Computed values

[r2SCAN meta-GGA] Zr2Co2Ga in Immm: zirconium site moment = -0.11 Bohr magnetons, cobalt site moment = 1.03 Bohr magnetons
[r2SCAN+rVV10] Bi4Ag4Ca3 in Immm, No. 71: avg. Bader charge (Ca) = 1.41 e, avg. Bader charge (Ag) = -0.27 e, avg. Bader charge (Bi) = -0.78 e
[r2SCAN+rVV10] NiYBaTe3 in C2/m, No. 12: net magnetic moment μ = 0.00 μB per atom
[r2SCAN meta-GGA] AlPtSc2 in P4/mmm, No. 123: principal EFG component V_zz at the Sc site = 0.70 ×10²¹ V/m², Sc quadrupolar asymmetry parameter η_Q = 0.00, abs(C_Q) for Sc = 3.72 MHz, highest-frequency Sc NQR line = 0.797 MHz, principal EFG component V_zz at the Al site = 0.48 ×10²¹ V/m², Al quadrupolar asymmetry parameter η_Q = 0.00
[r2SCAN meta-GGA] Ga2Pd8Se in C2/m, No. 12: per-atom electron population of the occupied Se(4p) states = 4.2, occupied Se 4p band center relative to the Fermi level = -5.64 eV
[r2SCAN meta-GGA] Pd4Nb5Si4 in I4/m, No. 87: Pd–Si nearest-neighbor distance = 2.36 Å, Nb–Si nearest-neighbor distance = 2.63 Å
[r2SCAN shifted to the HSE06 gap with spin–orbit coupling] RbKUO4 in I4mm: direct absorption onset at α = 1 μm⁻¹ = 3.86 eV, computed absorption edge offset above E_g = 0.56 eV, direct absorption onset at α = 10 μm⁻¹ = 4.51 eV, α_dir(589 nm) = 0.00 per μm, theoretical maximum power conversion efficiency of a 0.5 μm thick solar cell from direct absorption = 0.3 %
[r2SCAN meta-GGA] RhNi2Mg8 in C2/m, No. 12: V/N = 17.1 Å3/atom
[r2SCAN+rVV10] CuTeSe2 in Cm: interband imaginary permittivity ε″ at 0.5 eV = 13, interband imaginary permittivity ε″ at 0.75 eV = 12, interband imaginary permittivity ε″ at 1 eV = 12, interband imaginary permittivity ε″ at 1.25 eV = 10, interband imaginary permittivity ε″ at 1.5 eV = 13, interband imaginary permittivity ε″ at 2 eV = 13
[r2SCAN meta-GGA] Sc2Ru5AlB2 in P4/mbm: abs(C_Q) for Al = 2.84 MHz, highest-frequency Al NQR line = 0.852 MHz, principal EFG component V_zz at the B site = 0.19 ×10²¹ V/m², B quadrupolar asymmetry parameter η_Q = 0.54, abs(C_Q) for B = 0.184 MHz, highest-frequency B NQR line = 0.096 MHz
[r2SCAN meta-GGA] Nb3In in P4/mmm: principal EFG component V_zz at the In site = -6.61 ×10²¹ V/m², In quadrupolar asymmetry parameter η_Q = 0.00, abs(C_Q) for In = 123 MHz, highest-frequency In NQR line = 20.6 MHz
[r2SCAN+rVV10] Hg2TlRbBr8 in P-1, No. 2: principal EFG component V_zz at the Rb site = -3.81 ×10²¹ V/m², Rb quadrupolar asymmetry parameter η_Q = 0.16, abs(C_Q) for Rb = 12.3 MHz, highest-frequency Rb NQR line = 6.17 MHz, principal EFG component V_zz at the Tl site = -32.2 ×10²¹ V/m², Tl quadrupolar asymmetry parameter η_Q = 0.02
[r2SCAN meta-GGA] SnPuNa2S4 in P2/m, No. 10: ħω_p = 2.05 eV, root mean square (RMS) electron velocity on the Fermi surface = 3.61 ×10⁵ m/s, ρλ = 43.5 ×10⁻¹⁶ Ω m², lowest Drude plasma frequency = 0.62 eV, maximum plasma frequency = 2.85 eV, ρλ product along the best axis = 23.8 ×10⁻¹⁶ Ω m²
[r2SCAN+rVV10] Nb2CrTe6 in P-1, No. 2: DOS at E_F = 0.37 per eV per atom
[r2SCAN+U shifted to the HSE06 gap] MoPb2KF8 in P2/m, No. 10: direct absorption onset at α = 1 μm⁻¹ = 3.95 eV, computed absorption edge offset above E_g = 0.46 eV, direct absorption onset at α = 10 μm⁻¹ = 5.42 eV, α_dir(589 nm) = 0.00 per μm, theoretical maximum power conversion efficiency of a 0.5 μm thick solar cell from direct absorption = 0.2 %
[r2SCAN meta-GGA] AuPt2Sc4 in R-3m, No. 166: 11 component of the elastic stiffness tensor in Voigt notation = 149 GPa, 12 component of the elastic stiffness tensor in Voigt notation = 115 GPa, 13 component of the elastic stiffness tensor in Voigt notation = 82.4 GPa, 33 component of the elastic stiffness tensor in Voigt notation = 161 GPa, 44 component of the elastic stiffness tensor in Voigt notation = 39.8 GPa, 14 component of the elastic stiffness tensor in Voigt notation = -8.4 GPa